Calculated properties

Task: estimate the PBE0-D3(BJ)/SMD//B3LYP-D4 result for the aqueous cleavage of the Hf-O bond of Hf(OH)3-OZr(OH)3 (a cluster model of doped or mixed HfO2) by acid hydrolysis with H3O⁺ (3 further explicit waters, etchant at 1 mol/L, hydrolysis) (remark: this method missed its lab check; includes the metal's uptake of water; the metal may hold too few waters; forms with a further bridge, which can be much lower, were left out).
Answer: ΔG(separated reactants → reactant complex) at 25 °C -97.2 kJ mol⁻¹ and relative Gibbs free energy of the Hf–O cleavage TS at 25 °C (separated reactants = 0) -39.7 kJ mol⁻¹

Task: estimate the r2SCAN+rVV10 result for the reaction Zn-O + H2 → Zn-H + H-O of one molecule with one Zn-O bond in amorphous ZnSnO3 (at one 2.06 Å bond picked as typical, with the attacked Zn bonded to 5 O, and the leaving O to 2 Sn and 2 Zn at angles of 104°, 109° and 110° to the bond, in the product) (remark: a learned potential made the glass; reducing the cations instead may be far more favourable; the attacked bond doesn't fully break).
Answer: Zn···O separation of the attacked centre and the leaving atom 2.16 angstrom, Zn···H separation of the attacked centre and the guest molecule's attacking atom 1.73 angstrom, distance between the attacking H of the molecule and the transferred H 3.51 angstrom and d(O_leaving–H_transferred) 0.98 angstrom

Task: estimate the HSE06 hybrid DFT result for Ce<sub>Hf</sub> in hafnium zirconium oxide HfZrO<sub>4</sub> [Cmmm] (remark: this charge state isn't settled).
Answer: shortest Ce–O separation, defect charge +2 2.10 angstrom and Ce off-site displacement, q = +2 0.51 angstrom

Task: estimate the optB86b-vdW on r2SCAN geometries result for Au on Ni's site in Ni2Al3 [P-3m1] (rich limits set by the pure elements or spontaneous vacancies, ignoring other compounds) (remark: not checked against measurements).
Answer: solution energy of Au under Ni-rich conditions, relative to bulk Au 0.75 eV and solution energy of Au under Al-rich conditions, relative to bulk Au -0.80 eV